DFT results

Q: What does r2SCAN meta-GGA give for a neutral Ga monovacancy (next to 2 As and 2 Sb) in Ga₄PAs₂Sb (space group #38) (32-atom supercell, referenced to the pure elements)?
A: The defect formation energy is 2.11 eV.

Q: What does DFT (PBEsol) give for BiGaNi₂TiHf (space group #43)?
A: The energy of formation is -0.48 eV/atom.

Task: estimate the HSE06 hybrid DFT result for the (001) facet of beta-BiCsS₂ (3.6 Å thick layer).
Answer: electron affinity 1.92 eV

Task: estimate the DFT (PBEsol) result for Ca5Ga (space group P4/mmm).
Answer: energy of formation -0.15 eV/atom

Task: estimate the DFT-LDA result for a neutral Fe monovacancy in Al₂Fe (space group #70) (Fe-rich environment, 48 atoms per supercell) (remark: doubtful: it includes the strain energy of another functional's geometry).
Answer: defect formation energy 2.45 eV

Task: estimate the r2SCAN meta-GGA result for the (100) facet of AuV (space group #11) (5.5 Å thick layer).
Answer: density of states within about 0.2 eV of the Fermi level 0.864 states/eV per atom

Task: estimate the r2SCAN meta-GGA result for In₃Pt₂RhLa₃ (space group #157).
Answer: lattice constant a 7.782 Å and lattice constant c 4.087 Å

Task: estimate the r²SCAN+rVV10 result for the (10-11) facet of omega-phase titanium (15.9 Å thick layer).
Answer: surface energy 2.42 J/m2
When Ti (P63/mmc) is measured, the mean surface energy is 1.7 J/m².

Task: estimate the r2SCAN meta-GGA result for GaCd₂AgTe₄ (space group #121).
Answer: lattice constant a 6.468 Å and lattice constant c 12.60 Å

Task: estimate the DFT (PBEsol) result for the (10-11) facet of α-quartz germanium oxide (space group #152) (10.3 Å thick layer).
Answer: surface energy 1.30 J/m2

Q: What does r²SCAN+rVV10 give for the (100) facet of Zn₅Au₂Co (space group #139) (9.8 Å thick layer)?
A: The density of states within about 0.2 eV of the Fermi level is 0.350 states/eV per atom.

Q: What does DFT (PBEsol) give for YSO (space group #64)?
A: The energy of formation is -2.73 eV/atom.

Task: estimate the DFT-LDA result for the (110) facet of USeTe (space group #62) (5.5 Å thick layer).
Answer: work function 4.95 eV

Q: What does r2SCAN meta-GGA give for Nb on the Ga site in chalcopyrite copper gallium selenide (substituted fraction x = 1/10)?
A: The lattice constant a is 5.613 Å, the lattice constant c is 11.17 Å, the mean distance from the doped site to its 4 nearest neighbours is 2.532 Å and the change in volume per atom is 0.836 %.

Task: estimate the DFT-LDA result for a neutral La monovacancy (14-fold site) in ZnLa₄Mg₃ (space group #123) (32-atom supercell, referenced to the pure elements) (remark: doubtful: it includes the strain energy of another functional's geometry).
Answer: defect formation energy 1.97 eV

Task: estimate the r²SCAN+rVV10 result for the (001) surface of Zr3CoGe2 (space group Pnma) (10.4 Å film).
Answer: density of states within about 0.2 eV of the Fermi level 0.748 states/eV per atom